Within DFT-r2SCAN, ZnP4 [P41212] is found to have a zinc 3d occupation number per atom of 10, a normalized first moment of the occupied Zn 3d projected density of states about the VBM of -6.97 eV, a phosphorus 3p occupation number per atom of 3.6 and a normalized first moment of the occupied P 3p projected density of states about the VBM of -4.24 eV.
Hf2TiIr2In3 [Amm2, orthorhombic] was studied in DFT-r2SCAN, where its hafnium 5d occupation number per atom equals 3.0, its mean energy of the filled hafnium 5d states measured from the Fermi level equals -3.08 eV, its titanium 3d occupation number per atom equals 2.8, its mean energy of the filled titanium 3d states measured from the Fermi level equals -2.31 eV, its iridium 5d occupation number per atom equals 7.9 and its mean energy of the filled iridium 5d states measured from the Fermi level equals -3.51 eV.